Calculated properties

compound; space group; case; functional; remark; result
gaseous PdCp(OH); -; name: (cyclopentadienyl)(hydroxo)palladium; CCSD(T)//ωB97X-D3(BJ); not checked against measurements; anion vertical detachment energy 2.51 eV
short-circuited RuO2(100)/Hf0.5Zr0.5O2(001)/RuO2(100) capacitor with a polar Pca2_1 film and O-terminated electrodes; -; 8 cation planes thick, ordered alloy, rutile RuO2 strained to fit the film, abrupt single-domain model, polarization counted from cubic fluorite, with 1/2 O removed and 1/2 N added for each outermost cation at its top interface, polarized away from the top interface, at the interface that the polarization points toward; r²SCAN+rVV10; "not checked against measurements; an electrode reconstructed; the film reconstructed here"; "distance from the film's outermost cations to the electrode's first plane 1.47 Å; buckling of the electrode's first plane 0.54 Å; Bader charge of the nearer half of the electrode -2.44 e/nm²; mean Bader charge of the film's outermost O -1.15 e; greatest height of the film's O beyond its outermost cations 1.25 Å"
SiHCl2I + HI → SiHClI2 + HCl (gas-phase protonolysis); -; -; transition-state theory with Eckart tunneling on PBE0-D3(BJ)//ωB97X-D3(BJ); the same calculation in ωB97M-V missed its lab check on rates; "log10 of the rate constant in cm³ molecule⁻¹ s⁻¹ (100 °C, high-pressure limit) -33.8; log10 of the rate constant in cm³ molecule⁻¹ s⁻¹ (200 °C, high-pressure limit) -29.5; log10 of the rate constant in cm³ molecule⁻¹ s⁻¹ (300 °C, high-pressure limit) -26.6; log10 of the rate constant in cm³ molecule⁻¹ s⁻¹ (400 °C, high-pressure limit) -24.6"
aqueous conversion of [Zr(C7H5O3)(OH)3(H2O)2] (distorted octahedral, singlet, ligand bound by 1 carboxyl O, protonated at phenolic O) to [Zr(C7H4O3)(OH)2(H2O)2] (octahedral, singlet, ligand bound by 1 carboxyl O and 1 phenolic O); -; "balanced by liquid water; ligand, in any protonation state: salicylate"; LC-ωPBE-D3(BJ)/SMD//B3LYP-D4 with no outer waters; not checked against measurements; standard Gibbs energy change at 25 °C -7.0 kJ/mol
zinc-blende gallium(III) arsenide; No. 216; silicon-on-gallium substitution adjacent to antisite arsenic on the gallium sublattice (SiGa–AsGa), charge +1, Cs symmetry, local vibrational mode: the 2nd highest of 3; DFT (r2SCAN); the cell may be too small; "harmonic wavenumber 375 cm-1; harmonic wavenumber (64-site cell, one k-point) 381 cm-1; harmonic wavenumber (³⁰Si in place of ²⁸Si at the defect's Si) 365 cm-1"
the reaction SiH2I2* → SiH2I* + I* on Si-terminated PtSi(011) (axes b < a < c) precovered with 4.4 PF3 per nm²; -; 1.58 nm² cell; rev-vdW-DF2; "this method missed its lab check on clean surfaces' barriers; the layer rearranges into a lower form than its reference; an adsorbed state may be short-lived; the surface itself rearranges; the layer rearranges into a higher form than its reference, and a lower one may exist; the layer has a lower arrangement that the search missed; the search may have missed a lower arrangement of the layer"; reverse activation barrier from the separately adsorbed products 1.21 eV
anatase cell of 16 TiO2 units with 1 Nd and 1 Ta occupying Ti positions; -; cell relaxed to zero stress, most favorable configuration found, in space group Pm; DFT (LDA); "not checked against measurements; 4f levels left out"; calculated band gap 2.1 eV
hydroxylated α-cristobalite SiO2(101) (single silanols, 4.9 OH/nm²); -; band of the O-H stretch of weakly hydrogen-bonded OH bonded to Si (one mode per cell) at the reacting site before the step Zn-O-H* + Hf(NMe2)4 → Zn-O-Hf(NMe2)3* + HNMe2 (earlier: ZnMe2 binds at O-H and loses Me as CH4, then H2O replaces the grafted group's Me with OH, releasing CH4), slab model with a cell area of 1.6 nm²; DFT (PBEsol); such values missed their lab check in r2SCAN+rVV10; harmonic wavenumber 3494 cm-1
amorphous oxide with a metal composition of In:Ga:Zn = 5:1:3; -; no defects; DFT (r2SCAN); "such values missed their lab check; a learned potential made the glass"; "mean size of the quadrupole coupling C_Q of ¹⁷O (mean over 6 quenched samples) 3.00 MHz; mean size of the quadrupole coupling C_Q of ¹⁷O (lowest of 6 quenched samples) 2.80 MHz; mean size of the quadrupole coupling C_Q of ¹⁷O (highest of 6 quenched samples) 3.11 MHz; scatter (1σ) of the mean size of the quadrupole coupling C_Q of ¹⁷O (over 6 quenched samples) 0.12 MHz; mean size of the quadrupole coupling C_Q of ⁶⁷Zn (mean over 6 quenched samples) 20.6 MHz; mean size of the quadrupole coupling C_Q of ⁶⁷Zn (lowest of 6 quenched samples) 19.5 MHz"
HCOOH* → HCO* + OH* on C6H6-precovered Mo(110) (1.7 C6H6/nm²); -; periodic surface cell of 1.75 square nanometres; optB88-vdW//rev-vdW-DF2; not checked against measurements; reaction energy (each species adsorbed separately) -1.40 eV
H:Si(100)-2×1 with both atoms of every dimer singly terminated; -; reaction Si-H* + In(acac)3 → Si-In(acac)2* + Hacac (ligand exchange on a hydrogen-ended surface), computational cell spanning 1.18 nm^2; transition-state theory on rev-vdW-DF2//r²SCAN+rVV10; "not checked against measurements; crowded by its periodic images"; "log10 of the rate constant of crossing the barrier in s⁻¹ (from the adsorbed state, 100 °C) -7.0; log10 of the rate constant of crossing the barrier in s⁻¹ (from the adsorbed state, 200 °C) -2.8; log10 of the rate constant of crossing the barrier in s⁻¹ (from the adsorbed state, 300 °C) 0.0; log10 of the rate constant of crossing the barrier in s⁻¹ (from the adsorbed state, 400 °C) 1.9"
C on O's site with added H near the interface of amorphous Al2O3 on β-Ga2O3(-201); -; β-Ga2O3, d = 0.8 Å from interface 1; HISS; "one site in one model; the defect moves or rebonds away from this site; the passivant doesn't stay bonded at the defect; an unsure charge correction; not checked against measurements"; passivation reaction energy (negative if exothermic) exchanging atoms with H2 molecules (Fermi level at mid-gap of β-Ga2O3) -0.89 eV
zirconium; No. 194; Fe in solid solution; PBEsol on r²SCAN geometries; the same calculation in r2SCAN missed its lab check on differences between solutes; equilibrium activation energy of diffusion by vacancies, from its most stable site 3.09 eV
cubic Y2O3; Ia-3; Al on Y's site next to F on O's site, charge -1, C1 symmetry, atom: the defect's F, with 3 Y and 1 O as neighbours; DFT (r2SCAN); the structure may be metastable in r2SCAN; "single-atom (Einstein) wavenumber (stiffest axis, with all other atoms held) 399 cm-1; single-atom (Einstein) wavenumber (middle axis, with all other atoms held) 268 cm-1; single-atom (Einstein) wavenumber (softest axis, with all other atoms held) 180 cm-1"
clean α-Al2O3(1-102) surface; -; ordered monolayer of the thiol C18H38S (R-SH → RS* + H*, R = octadecyl, H* on a surface anion), 4.11 molecules/nm², 1 per cell; rev-vdW-DF2; "this kind of calculation missed its lab check; such changes were mostly too negative"; change in work function on coating (the step in the vacuum level, with no band bending) 0.22 eV
zircon (ZrSiO4); -; silver-on-silicon substitution (AgSi); DFT (r2SCAN); this charge state isn't settled; "Bader charge of the Ag atom (defect charge +3) 1.20 e; Bader charge of the Ag atom (defect charge +2) 1.21 e; Bader charge of the Ag atom (defect charge 0) 1.32 e; Bader charge of the Ag atom (defect charge -1) 1.22 e; Bader charge of the Ag atom (defect charge -2) 0.99 e; Bader charge of the Ag atom (defect charge -3) 0.63 e"
amorphous gallium zinc oxide with an atomic Ga:Zn ratio of 2:1; -; random atom, no defects; HSE06 ΔSCF on r²SCAN geometries; "not checked against measurements; a learned potential made the glass"; "core-level Ga 2p binding-energy shift (relative to its element's mean in the defect-free film, mean over 16 sites) -0.05 eV; core-level Ga 2p binding-energy shift (relative to its element's mean in the defect-free film, lowest of 16 sites) -0.50 eV; core-level Ga 2p binding-energy shift (relative to its element's mean in the defect-free film, highest of 16 sites) 0.30 eV; scatter (1σ) of the core-level Ga 2p binding-energy shift (over 16 sites) 0.23 eV; core-level O 1s binding-energy shift (relative to its element's mean in the defect-free film, mean over 64 sites) 0.04 eV; core-level O 1s binding-energy shift (relative to its element's mean in the defect-free film, lowest of 64 sites) -1.14 eV"
amorphous Ga-Zn oxide (Ga:Zn = 1:2); -; "O atom (bonded to 2 Ga and 2 Zn; 3.92 Å from the defect) at an O vacancy holding one H (charge -1; as H on metal; the missing O was bonded to 4 Zn; nearest metals Zn at 1.7 Å, Zn at 2.0 Å, Zn at 2.3 Å, Zn at 2.7 Å and Zn at 3.3 Å)"; HSE06 on r²SCAN geometries; "such values missed their lab check; a learned potential made the glass; it may ionize in a larger cell; metals trap two of the electrons, and in HSE06 such forms are almost never as stable as charge +1; includes a lasting rearrangement of the glass"; quadrupole coupling C_Q of ¹⁷O -3.24 MHz
Sr,Mo co-doped antipolar orthorhombic Pbca HfO2 with 3.12% Sr and 3.12% Mo on the cation sites; -; no applied stress, one SQS realization with cell contents Hf30SrMoO64; HSE06 on r²SCAN+rVV10 geometries; not checked against measurements; "highest filled level relative to the polar Pca21 phase's (aligned at the anions) -0.01 eV; lowest empty level relative to the polar Pca21 phase's (aligned at the anions) -0.03 eV"
gaseous WCl5(NCMe); -; name: (acetonitrile)pentachlorotungsten; r²SCAN-D4//ωB97X-D3(BJ); "not checked against measurements; the ion may have a lower form"; adiabatic electron affinity 2.87 eV
amorphous oxide with a metal composition of In:Ga:Zn = 5:1:6; -; "O atom (bonded to 1 In, 1 Ga and 1 Zn; to 1 In, 1 Ga and 2 Zn without the defect; 1.76 Å from the defect) at interstitial H (charge -1; as a hydroxyl; nearest metals Zn at 2.3 Å, Zn at 2.4 Å, Zn at 2.5 Å, In at 2.9 Å and Zn at 2.9 Å)"; LAK on r²SCAN geometries; "such values missed their lab check; a learned potential made the glass; it may ionize in a larger cell; metals trap two of the electrons, and in HSE06 such forms are almost never as stable as charge +1; includes a lasting rearrangement of the glass"; quadrupole coupling C_Q of ¹⁷O 4.65 MHz
initial intermediate in aqueous-phase Zr–O bond breaking by HF2⁻ in the Zr(OH)3–OZr(OH)3 cluster model of ZrO2; -; "6 further explicit waters, etchant at 1 mol/L, a path on which the metal first binds the new group; at this point: with the bond whole and a new group other than water on the metal"; B3LYP-D4/C-PCM; -; "Zr-O distance (bond to the leaving group) 2.160 Å; Zr-F distance (new bond) 2.063 Å; angle between the new bond and the bond to the leaving group 87 degrees"
Mo(110)/wz-Al0.67Sc0.33N(0001)/Mo(110) heterostructure under short-circuit conditions; -; 8 cation planes thick, ordered alloy with zigzag chains of the rarer cation, bcc Mo strained to fit the film, single domain, with 1/3 O added for each outermost cation at its top interface, polarized away from the top interface, planes counted from the interface that the polarization points away from; r²SCAN+rVV10; "not checked against measurements; an interface reacted"; "out-of-plane polar cation-anion offset in cation plane 7 0.50 Å; out-of-plane polar cation-anion offset in cation plane 8 0.53 Å"
Rh; Fm-3m; free-standing 3.95 nm thick (111) film, 18 atomic layers, 300 K, current along [10-1], by projection on atomic spheres; DFT (r2SCAN); "magnetic here, unlike the bulk, perhaps spuriously; functionals differ widely on its moments"; "share of the ballistic conductance (layer 7 from the top) 5.4 %; share of the ballistic conductance (layer 8 from the top) 5.4 %; share of the ballistic conductance (layer 9 from the top) 5.5 %"
bare monoclinic ZrO2(-111); -; Zn atom (bonded to 2 C, and to 2 O of the surface) of intact adsorbed ZnEt2, coverage 0.75 per nm²; r²SCAN ΔSCF on r²SCAN+rVV10 geometries; not checked against measurements; "core-level Zn 2p3/2 binding-energy shift (relative to Zn bonded to 2 C in gaseous ZnEt2) -2.20 eV; initial-state part of the Zn 2p3/2 shift (relative to Zn bonded to 2 C in gaseous ZnEt2) -0.74 eV; final-state (screening) part of the Zn 2p3/2 shift (relative to Zn bonded to 2 C in gaseous ZnEt2) -1.46 eV"
CH3CH(CH3)CH3 adsorbed on Al-terminated Ni2Al3(10-11); -; -; optB88-vdW//rev-vdW-DF2; the same calculation in rev-vdW-DF2 missed its lab check on binding energies; "harmonic free energy of adsorption at 10 Pa (200 °C) 0.61 eV; harmonic free energy of adsorption at 10 Pa (300 °C) 0.83 eV; harmonic free energy of adsorption at 10 Pa (400 °C) 1.04 eV"
reaction TiCpCl3* → Ti(cyclo[CCHCHCHCH])Cl3* + H* on Si/Ti-terminated C54-TiSi2(131) (axes a < b < c); -; -; RPBE//rev-vdW-DF2; "the barrier may be too low, as DFT didn't follow the whole path; a much lower path may exist; it probably has a faster way to split"; "activation barrier from the adsorbed reactant 1.37 eV; energy of the transition state relative to the gas-phase reactant 0.43 eV"
monoclinic hafnia; No. 14; tungsten-on-hafnium substitution adjacent to a carbon-on-oxygen substitution (WHf–CO), charge -1, spin 1/2, on the O site with 4 Hf at a mean 2.20 Å, about C1 symmetry, nucleus: C with 1 W at 1.85 Å and 3 Hf at 2.26 to 2.32 Å, part of the defect, 1.85 Å from the atom with the most spin; PBEsol on HSE06 geometries; -; "isotropic ¹³C hyperfine coupling a -8.91 MHz; axial ¹³C hyperfine coupling b (A∥ = a + 2b) 2.97 MHz; net spin on the atom (in its Voronoi cell) -0.028 electrons"
a-Ga2O3; -; "Ga atom (bonded to 4 O; 3.92 Å from the defect) at an O vacancy (charge 0; the missing O was bonded to 3 Ga; nearest metals Ga at 1.4 Å, Ga at 1.5 Å, Ga at 2.8 Å, Ga at 3.2 Å and Ga at 3.3 Å)"; DFT (r2SCAN); "not checked against measurements; a learned potential made the glass; with the core hole its sign may differ"; "initial-state Ga 1s binding-energy shift (relative to its element's mean in the defect-free film) 0.28 eV; initial-state Ga 1s binding-energy shift (relative to the same atom without the defect) 0.21 eV"
amorphous indium zinc oxide with an atomic In:Zn ratio of 2:1; -; "In atom (bonded to 6 O; 3.86 Å from the defect) at an O vacancy (charge 0; the missing O was bonded to 1 In and 3 Zn; nearest metals Zn at 1.9 Å, In at 2.2 Å, Zn at 2.3 Å, Zn at 2.3 Å and In at 3.3 Å)"; DFT (r2SCAN); "not checked against measurements; a learned potential made the glass; includes a lasting rearrangement of the glass; with the core hole its sign may differ"; "initial-state In 1s binding-energy shift (relative to its element's mean in the defect-free film) 0.48 eV; initial-state In 1s binding-energy shift (relative to the same atom without the defect) 0.12 eV"
bond scission in SiF3* yielding SiF2* + F* on Si-terminated HfSi(210) (axes chosen so that b < c < a); -; -; optB88-vdW//rev-vdW-DF2; not checked against measurements; reaction energy (each species adsorbed separately) 0.00 eV
AlN(10-10) with all Al on-top sites singly occupied by NH2 and all N on-top sites by H; -; band of the Al-N stretch of NH2 bonded to Al and Hf (2 modes per cell) at the reacting site after the step N-H* + N-Hf(NH2)3* → (N)2Hf(NH2)2* + NH3 (earlier: HfCl4 binds at N-H and loses Cl as HCl, then NH3 replaces the grafted group's Cl with NH2, releasing HCl (three times)), slab model with a cell area of 0.9 nm²; DFT (PBEsol); the product may have lower forms; harmonic wavenumber (intensity-weighted mean) 614 cm-1